DFT results

Crystal & Space group & System & Functional & Result \\
\hline
NaLiSe & F-43m & - & PET-OMAD-S+D3(BJ) (machine-learned potential) & minimum optical phonon frequency ω$_{min}$ at the Γ point (imaginary modes negative) 217.8 cm-1 \\
ordered Mg$_{0.75}$Hg$_{0.25}$S & P$\bar{4}$3m & - & DFT (PBEsol) & minimum optical phonon frequency ω$_{min}$ at the Γ point (imaginary modes negative) 53.17 cm-1; average ε$_∞$ 5.180; long-wavelength index of refraction (isotropic average) 2.276; birefringence n$_∥$ − n$_⊥$ relative to the optic axis 0.000 \\
Cd2Sn2S3Se & R3m & - & r2SCAN meta-GGA & minimum optical phonon frequency ω$_{min}$ at the Γ point (imaginary modes negative) 41.20 cm-1 \\
ordered LiMgAl$_{0.5}$Ga$_{0.5}$O$_3$ & C2 & - & DFT (PBEsol) & minimum optical phonon frequency ω$_{min}$ at the Γ point (imaginary modes negative) 188.0 cm-1; average ε$_∞$ 3.485; long-wavelength index of refraction (isotropic average) 1.867 \\
ordered Cd$_{0.25}$Zn$_{0.75}$O & Amm2 & - & SevenNet-0 (machine-learned potential) & minimum optical phonon frequency ω$_{min}$ at the Γ point (imaginary modes negative) 43.19 cm-1 \\
FeTa$_5$ & P4/mmm & (100)-plane biaxial strain: -2.4% & PET-OMat-S (machine-learned potential) & minimum optical phonon frequency ω$_{min}$ at the Γ point (imaginary modes negative) 51.01 cm-1 \\
BaGe$_2$PdSi & I4mm & (100)-plane biaxial strain: +2% & r2SCAN meta-GGA & minimum optical phonon frequency ω$_{min}$ at the Γ point (imaginary modes negative) 98.75 cm-1 \\
Cd$_4$Cu & I4/mmm & - & r2SCAN meta-GGA & minimum optical phonon frequency ω$_{min}$ at the Γ point (imaginary modes negative) 36.21 cm-1 \\
AgCaZn$_2$ & R$\bar{3}$m & - & PET-OMat-S (machine-learned potential) & minimum optical phonon frequency ω$_{min}$ at the Γ point (imaginary modes negative) 43.57 cm-1 \\
δ-AuSn & P63/mmc & -1.2% biaxial strain in the (0001) plane & r2SCAN meta-GGA & minimum optical phonon frequency ω$_{min}$ at the Γ point (imaginary modes negative) 53.85 cm-1 \\
IrMoNbZr & F$\bar{4}$3m & - & DFT (PBEsol) & minimum optical phonon frequency ω$_{min}$ at the Γ point (imaginary modes negative) 166.1 cm-1; λ$_{ep}$ 0.259; electronic mean free path at T = 300 K 17.07 nm \\
Zr3NiO & Cmcm & +1% biaxial strain in the (001) plane & r2SCAN meta-GGA & minimum optical phonon frequency ω$_{min}$ at the Γ point (imaginary modes negative) 86.87 cm-1 \\